We ran r²SCAN on monoclinic PbZnSeTe (Cc) (remark: doubtful: this method may have relaxed the cell to another structure than the given one) and found that its volume per atom is 30 A^3/atom.